First-principles data

- (0001)-oriented β-Si3N4 with surface concentrations of 6.0 × 10¹⁴ NH2/cm² and 6.0 × 10¹⁴ NH/cm², surface N atom (bonded to 2 H and 2 Si; donating 2 H bonds to N; 1.4 Å below the adsorbate-free surface's top heavy atom) beside the adsorbed product of the step N-MoF5* + N2H4 → N-MoF4(NHNH2)* + HF (earlier: MoF6 binds at N-H and loses F as HF), θ = 0.67 nm⁻²: r2SCAN ΔSCF on r2SCAN+rVV10 geometries (remark: its lab check passed, but had no case like this; the product may have lower forms) N 1s XPS binding energy referred to the vacuum level of the surface before adsorption and calibrated to a single measured peak 403.13 eV, ΔBE(N 1s) vs. the substrate peak 2.71 eV, initial-state N 1s chemical shift referenced to the substrate signal 2.20 eV, N 1s XPS shift due to final-state effects, measured from the substrate's own peak 0.51 eV
- α-cristobalite SiO2(101) with 4.9 Q³ silanols/nm², N atom (in C6H19HfInN3O2; bonded to 2 C, Hf and In) of the adsorbed product of the step In-O-H* + Hf(NMe2)4 → In-O-Hf(NMe2)3* + HNMe2 (earlier: InMe3 binds at O-H and loses Me as CH4, then H2O replaces the grafted group's Me with OH, releasing CH4 (twice)), θ = 0.61 nm⁻²: r2SCAN ΔSCF on r2SCAN+rVV10 geometries (remark: its lab check passed, but had no case like this; the product may have lower forms) N 1s XPS binding energy referred to the vacuum level of the surface before adsorption and calibrated to a single measured peak 404.43 eV